{"formula": "gaseous FeEt(CO)2", "case": "name: dicarbonyl(ethyl)iron", "xc": "ωB97M-V//ωB97X-D3(BJ)", "remark": "not checked against measurements; spin-contaminated", "electron affinity (adiabatic, anion rearranged) [eV]": 1.11}